Computed values

When BaSr3F8 in R-3m is calculated with PBEsol, the volume per atom is 16.9 Å³/atom.